formula  symmetry  system  theory  remark  result
Zr3Pt2AuAl3  P31m  Ni substituting for Pt, 1 in 6  HSE06  -  substitution energy 1.7 eV
CuAgHgSiS4  I-4  -  HLE17  -  mean electron effective mass 0.24 electron masses
Hg5Se3Te2(100)  Imm2, No. 44  8.9 Å thick  HSEsol  doubtful: it includes the strain energy of another functional's geometry  surface energy 0.2 J/m²
Na2SrO2  P-3m1  neutral Sr vacancy, 45-atom cell  optPBE-vdW  -  net spin moment of the cell 2 μB; largest spin moment on one atom 0.180 μB
Sc5Zn4Al  P4/mmm, No. 123  -  r2SCAN  -  density of states within about 0.2 eV of the Fermi level 0.703 states/eV per atom
V2RhPt  Cmmm, No. 65  neutral vanadium-on-Pt antisite defect, 32 atoms per supercell  r2SCAN  -  density of states within about 0.4 eV of the Fermi level 0.926 states/eV per atom
Pd5CuSn2  Pbam, No. 55  V_{Cu}^0, 32-atom supercell, elemental reference states  HSE06  doubtful: it includes the strain energy of another functional's geometry  formation energy 0.7 eV
Pb5SSe2Te2(010)  C2/m, No. 12  8.8 Å thick  HSE06  doubtful: it includes the strain energy of another functional's geometry  surface energy 0.2 J/m²
VNICl3  P-1, No. 2  atomically thin sheet, number of layers: 2  HSE06+D3  -  computed band gap 2.5 eV
CoPt5  P-62m, No. 189  -  PBEsol+DMFT  -  largest lasting moment of a d shell in the paramagnet 1.716 μB; largest instantaneous moment of a d shell 1.968 μB
Sc2ZnO4  R3m, No. 160  N_{O} (site 2 of 4), on 1 of 16 sublattice sites  r2SCAN+rVV10  -  net spin moment of the cell 1 μB; largest spin moment on one atom 0.614 μB
SrNiTeO6(11-20)  P312, No. 149  10.0 Å thick  HISS  doubtful: the cells may be in different spin or electronic states, so their differences needn't come from the stated change  computed smallest direct gap 2.875 eV